Computed values

monoclinic HfO2 (space group P21/c), Ca on Hf's site next to S on O's site, charge -1, spin 1/2, on the O site with 3 Hf at a mean 2.08 Å, about C1 symmetry
functional: PBEsol on HSE06 geometries
remark: this charge is never the stable one
net spin on all the Ca atoms: 0.02 electrons
net spin on all the Hf atoms: 0.02 electrons
net spin on all the O atoms: 0.44 electrons
net spin on all the S atoms: 0.53 electrons

monoclinic ZrO2 (space group P21/c), Ca on Zr's site next to Ta on Zr's site, charge 0, spin 1/2, about C1 symmetry
functional: PBEsol on HSE06 geometries
remark: this charge is never the stable one
net spin on all the Ca atoms: 0.00 electrons
net spin on all the O atoms: 1.04 electrons
net spin on all the Ta atoms: 0.00 electrons
net spin on all the Zr atoms: -0.04 electrons